Ta$_5$Pt(010) surface (Cmmm, No. 65), t$_{film}$ = 13.5 Å; EAM (force field); surface energy 2.09 J/m2
Cd$_2$HgS$_3$ (Cmc2$_1$, No. 36); DFT (r2SCAN); volume 25.6 Å³/atom
ordered Ba$_{0.5}$Sr$_{0.5}$Te (R3m, No. 160), antimony on the tellurium site (SbTe) (site 2 of 2), substituted fraction x = 1/14; DFT (r2SCAN) (remark: doubtful: two programs disagree under PBEsol); largest spin moment on one atom 0.535 μB
Li2CaI4 (C2/m), (110) surface, 17.3 Å film; HSE12s; computed smallest direct gap 4.960 eV
α-SnO (P4/nmm, No. 129); DFT (r2SCAN); density of states within about 0.4 eV of the Fermi level 0.036 states/eV per atom
Ca$_2$MnSbO$_6$ (P2$_1$/m, No. 11), platinum on the manganese site (PtMn), substituted fraction x = 1/4; DFT (r2SCAN) (remark: not the ground state); lattice constant a 5.464 Å; lattice constant b 7.700 Å; lattice constant c 5.628 Å; mean distance from the doped site to its 4 nearest neighbours 2.054 Å; change in volume per atom 0.818 %
Hf$_2$SnSSe$_5$ (P3m1, No. 156), aluminum on the tin site (AlSn), substituted fraction x = 1/4; DFT (PBEsol) (remark: doubtful: it includes the strain energy of another functional's geometry); substitution energy -0.80 eV
Hf$_3$CN$_2$ (P4/mmm, No. 123), neutral nitrogen vacancy (VN) (site 3 of 3), 48-site supercell, all Δμ = 0 relative to the elemental phases; r2SCAN+SOC (remark: doubtful: it includes the strain energy of another functional's geometry); formation energy 3.81 eV
Pt$_2$AuZn$_6$(010) surface (C2/m, No. 12), t$_{film}$ = 5.7 Å; DFT (r2SCAN); mean distance to the nearest neighbour 2.611 Å; distance between the film's outermost nuclei 3.977 Å; shortest distance between two atoms 2.572 Å
CaCuSb (P63/mmc), Se substituting for Sb, 1 in 8; r2SCAN-L; density of states within about 0.4 eV of the Fermi level 0.352 states/eV per atom
CaMg$_5$La$_2$ (C2/m, No. 12), neutral lanthanum-on-calcium antisite (LaCa), 32-site supercell, all Δμ = 0 relative to the elemental phases; hybrid DFT (HSE06) (remark: doubtful: it includes the strain energy of another functional's geometry); formation energy -0.30 eV
ZrSe$_2$ (R$\bar{3}$m, No. 166); rVV10; volume 26.8 Å³/atom
TiW4CN4 (Amm2), neutral C vacancy, 50-atom cell, from the pure elements; MACE-MPA-0 (machine-learned potential); formation energy 0.92 eV
FeCo$_5$Pt$_4$ (Amm2, No. 38); DFT (PBEsol); lattice constant a 4.240 Å; lattice constant b 2.662 Å; lattice constant c 22.42 Å; density 14.84 g/cm³; mean distance to the nearest neighbour 2.512 Å; mean distance from Co to its 12 nearest neighbours 2.599 Å
MgZrN$_2$ (Pnma, No. 62); hybrid DFT (HSE06); lattice constant a 6.415 Å; lattice constant b 4.448 Å; lattice constant c 7.391 Å; density 4.521 g/cm³; mean distance to the nearest neighbour 2.097 Å; shortest distance between two atoms 2.078 Å
FrPbSb (C2/m, No. 12); SG4 (remark: doubtful: it includes the strain energy of another functional's geometry); formation energy -0.23 eV/atom
ferroelectric LiTaO$_3$ (R3c, No. 161), cadmium on the tantalum site (CdTa), substituted fraction x = 1/8; DFT (r2SCAN); lattice constant a 5.149 Å; lattice constant c 13.93 Å; mean distance from the doped site to its 6 nearest neighbours 2.134 Å; change in volume per atom 1.394 %
TiMo$_3$(110) surface (Fm$\bar{3}$m, No. 225), t$_{film}$ = 6.6 Å; PET-OMAD-S (machine-learned potential); surface energy 2.78 J/m2
Y$_8$Si$_3$Te$_4$Se (R$\bar{3}$m, No. 166), neutral interstitial carbon atom (C$_{\mathrm{i}}$), 32-site supercell, all Δμ = 0 relative to the elemental phases; PET-MAD-S 1.6 (machine-learned potential); formation energy 1.65 eV
Ir$_3$Co(100) surface (Imm2, No. 44), t$_{film}$ = 5.4 Å; BEEF-vdW; net magnetic moment 0.69 μB/atom
beta-MoB2 (R-3m); r2SCAN+rVV10; density of states within about 0.4 eV of the Fermi level 0.283 states/eV per atom
BaMgGe(110) surface (P2$_1$3, No. 198), t$_{film}$ = 15.3 Å; hybrid DFT (HSE06); ionization energy 2.62 eV
Nb$_4$AuAlC$_2$(11$\bar{2}$0) surface (P$\bar{6}$m2, No. 187), t$_{film}$ = 6.2 Å; DFT (r2SCAN) (remark: doubtful: the cells may differ in a second way, such as a distortion that only some of them made, so their differences needn't come from the stated change); work function 3.56 eV
TaNb3Pt4Si4 (Pm); PET-OMat-S (machine-learned potential); bulk modulus 215 GPa
CoAsTe(001) surface (P2$_1$3, No. 198), t$_{film}$ = 5.9 Å; HISS; ionization energy 5.55 eV
ordered Si$_{0.5}$Ge$_{0.25}$Sn$_{0.25}$ (P3m1, No. 156), neutral tin-on-germanium antisite (SnGe) (next to 1 Si and 3 Sn), 36-site supercell, all Δμ = 0 relative to the elemental phases; DFT (r2SCAN); formation energy 0.62 eV
TaNiGa(100) surface (I4mm, No. 107), t$_{film}$ = 11.4 Å; DFT (PBEsol); surface energy 2.63 J/m2
Sr$_2$TaO$_4$ (I4/mmm, No. 139); hybrid DFT (HSE06) (remark: doubtful: it includes the strain energy of another functional's geometry); formation energy -2.84 eV/atom
Ca3Au9Sn2 (C2/m), (001) surface, 13.4 Å film; DFT (PBEsol); work function 3.69 eV
Nb$_6$Mo$_5$Rh (C2/m, No. 12), neutral molybdenum vacancy (VMo) (site 3 of 3), 24-site supercell, all Δμ = 0 relative to the elemental phases; PET-OMAD-S (machine-learned potential); formation energy 2.23 eV
Ni5GeSi (P4/mmm), In substituting for Ge, 1 in 4; DFT (PBEsol); density of states within about 0.4 eV of the Fermi level 0.613 states/eV per atom
BaTiO$_3$ (C222$_1$, No. 20), hydrogen on the oxygen site (HO) (site 5 of 5), substituted fraction x = 1/18; DFT (PBEsol) (remark: doubtful: the moment doesn't fit the electron count, so bands are partly filled on this k-mesh); net spin moment of the cell 0.564 μB; largest spin moment on one atom 0.213 μB